{"compound": "Al(CH3CH(CH3)O)Cl surface species on Al3Ti(110) cut so that Al forms the outermost layer", "method": "rev-vdW-DF2", "shortest bond from adsorbate Al to surface Ti [Å]": 2.63, "shortest bond from adsorbate Al to surface Al [Å]": 2.78, "shortest bond from adsorbate O to surface Al [Å]": 1.90, "C-C bond length within the adsorbate [Å]": 1.52, "Al-O bond length within the adsorbate [Å]": 1.85, "C-O bond length within the adsorbate [Å]": 1.47}
{"compound": "AlMe2Cl adsorbed on the bare Ti(0001) surface", "system": "adsorbed as the whole molecule, 0.84 per square nanometre", "method": "r2SCAN+rVV10", "remark": "the slab's magnetism is unchecked; the slab's magnetism is probably much exaggerated; at best metastable, as a reacted form is lower in r2SCAN+rVV10", "shortest bond from adsorbate Al to surface Ti [Å]": 2.66, "shortest bond from adsorbate C to surface Ti [Å]": 2.34, "shortest bond from adsorbate H to surface Ti [Å]": 2.04, "largest change in Al-C bond length on adsorption [Å]": 0.213, "largest change in C-H bond length on adsorption [Å]": 0.104, "largest change in Al-Cl bond length on adsorption [Å]": 0.021}